Simulation summary

r2SCAN shifted to the HSE06 gap run on PtRuO₄ (platinum ruthenium oxide) (space group P2₁/c) finished: refractive index at 589 nm at 26° to the c axis = 4.41, n_b(589 nm) = 4.50, n(589 nm) at 46° from the a axis = 5.01
r2SCAN run on Y₂GaSi₂ (yttrium gallium silicide) (space group P4/mbm) finished: free-carrier plasma energy without interband screening = 3.94 eV, unscreened plasma energy (minimum over polarisation directions) = 3.66 eV, energy of the lowest-lying plasmon = 14.95 eV, percentage of solar radiation absorbed by an opaque slab = 44 %, visible light transmission (VLT) through a 10 nm film = 17 %, width of the hyperbolic region = 0.00 eV
r2SCAN+U run on Na₂CuCdF₆ (sodium copper cadmium fluoride) (space group P2₁/c) finished: average volume per atom = 12.7 Å³/atom
HSE06 run on F₈Fe₅O₄ (space group Cmmm) finished: computed minimum direct band gap = 2.57 eV